* Mo$_2$CrRuN$_4$ (P3m1), ordered, space group P3m1, 9% unlike pairs: HSE12s calculated band gap 0.00 eV
* CdMnSe$_2$ (Cm): DFT-r2SCAN volume 27.0 Å³/atom
* MgAg$_2$SiS$_2$Se$_2$ (C2): PET-MAD-S 1.6 (machine-learned potential) (remark: without LO-TO splitting) highest zone-center phonon frequency 481 cm-1
* AuZn$_5$ (Cmmm): DFT-r2SCAN (remark: doubtful: two programs disagree under PBEsol) refractive index at 193 nm 0.661
* VCrGaC (P-3m1): MACE-MPA-0 (machine-learned potential) energy relative to the P63mc order -8.027 meV/atom
* Pd$_2$AuAl (P4/mmm): HSE12s density of states within about 0.2 eV of the Fermi level 0.244 states/eV per atom, mean Fermi velocity 10.48 10⁵ m/s
* Cs$_4$RbAgO$_2$Se (P4/mmm): HSEsol calculated band gap 2.24 eV
* Y$_3$Ga$_3$Zn$_2$N$_2$ (R-3m): DFT-HSE06 volume 19.4 Å³/atom